First-principles data

| Compound | Case | Theory | Remark | Bond length O-Ga [Å] | Bond length O-Al (to the adsorbate) [Å] |
|---|---|---|---|---|---|
| clean surface of InGaZnO4 in the amorphous phase | surface O atom (bonded to Ga, and to Al of the adsorbate; 0.4 Å below the adsorbate-free surface's top heavy atom) beside the adsorbed product of the step AlMe2* → AlMe* + Me* (earlier: AlMe3 monomer dissociates at its bond to Me), surface coverage 0.86 nm⁻² | r2SCAN+rVV10 | one small patch, and a learned potential made the glass; the product may have lower forms | 1.78 | 1.69 |